Simulation summary

## Ba1 Bi1 Cs1 (space group P63/mmc, No. 194), temperature: 300
Boltzmann equation in PET-MAD, on a structure that the potential relaxed and DFT didn't results
Tr(κ_L)/3 at room temperature (BTE, ML interatomic potential): 1.15 W/mK
MLIP-BTE lattice thermal conductivity κ_L in the best-conducting direction at room temperature: 1.25 W/mK
smallest eigenvalue of κ_lat (ML potential, phonon BTE, T = 300 K): 1.11 W/mK
lattice thermal conductivity anisotropy ratio κ_max/κ_min at room temperature (BTE, machine-learned potential): 1.12
κ_L,avg (300 K, isotopically pure, BTE, MLIP): 1.15 W/mK
avg. phonon linewidth/frequency (300 K, BTE, ML potential): 2.4 %

## Cs4 O4 Rb1 V1 (space group I41/a, No. 88)
r²SCAN+rVV10 results
magnetic moment per atom: 0.00 μB per atom